Simulation summary

We ran r²SCAN with HSE06 band edges on a vacancy on the B sublattice in rhombohedral B₄C (R-3m) (18h position, fractional coordinates 0.17, 0.83, 0.14) and found that its ZPL position for hole capture by a center of charge -1 is 1.47 eV, its E_rel (h⁺ capture at q = -1) is 0.24 eV, its mean phonon energy of the q → q + 1 hole-capture transition with q = -1 is 86 meV, its Huang–Rhys factor (lower bound) for hole capture in the -1 charge state is 2.7, its classical barrier height Eb for nonradiative h⁺ capture at q = -1 is 1.61 eV and its emission maximum assuming radiative hole capture by a center of charge -1 is 1.23 eV.

We ran r²SCAN with HSE06 band edges on a substitutional Ti impurity at the Al site in Al₂Ca₃Si₃O₁₂ garnet and found that its ZPL position for hole capture by a center of charge 0 is 4.06 eV, its E_rel (h⁺ capture at q = 0) is 1.02 eV, its mean phonon energy of the q → q + 1 hole-capture transition with q = 0 is 96 meV, its Huang–Rhys factor (lower bound) for hole capture in the 0 charge state is 10.6, its classical barrier height Eb for nonradiative h⁺ capture at q = 0 is 2.25 eV and its emission maximum assuming radiative hole capture by a center of charge 0 is 3.04 eV.